Simulation summary

Formula  Space group  Functional  Calculated bandgap [eV]
ordered Sn0.5Ge0.5O2  Cmmm  LDA  0.9